PBE0@PBE run on rocksalt SrO finished: calculated smallest valence-to-conduction band gap at the same k-point = 5.838 eV [experiment: smallest direct gap = 5.79 eV (NaCl type, single crystal, 2 K, direct gap at X point)]
HSE06 run on BaCaH4 (Pmn21), on the lattice of SrCaH4 finished: calculated smallest valence-to-conduction band gap at the same k-point = 3.845 eV